DFT results

With r2SCAN+rVV10 in VASP, we obtain for trisilylamine adsorbed on Si0.5Ge0.5(100), with OH on each dimer's Si and H on its Ge, on alternate sides of the row (not dissociated, surface concentration 0.82E14 cm-2) (remark: not checked against measurements; one random arrangement of the alloy) an Ead (negative values indicate attraction to the surface) of -0.64 eV.
Calculations on atomic Cl adsorbed on Si-terminated C54-TiSi2(111) precovered with 10.3 Cl per nm² (surface cell area 1.36 nm²) with rev-vdW-DF2 (remark: this method missed its lab check on clean surfaces; the surface itself rearranges; the layer rearranges into a lower form than its reference; the layer has a lower arrangement that the search missed; may include a further rebuilding of the surface) yield an adsorption energy, with more negative values meaning stronger binding of -2.91 eV and an E_ads − E_ads(clean surface), positive if weaker of 0.39 eV.
Calculations on CF3 adsorbed on α-quartz SiO2(0001) with 9.7 geminal silanols per nm² (coverage 0.70 per nm², intact) with RPBE-D3//r2SCAN+rVV10 (remark: the same calculation in r2SCAN+rVV10 missed its lab check) yield an Ead (negative values indicate attraction to the surface) of -0.11 eV.
Calculations on N2H4 adsorbed on hydroxylated anatase TiO2(001), with 4.7 terminal OH per nm² (coverage 0.78 per nm², intact) with r2SCAN+rVV10 (remark: not checked against measurements; the real surface's reconstruction is left out) yield an Ead (negative values indicate attraction to the surface) of -1.17 eV.